First-principles data

1. Cu$_{3}$Ge (copper germanide) [P6$_{3}$/mmc, hexagonal], (0001) surface plane, 12.5 Å thick film: HSE12s (remark: doubtful: it includes the strain energy of another functional's geometry) surface energy σ 0.90 J/m2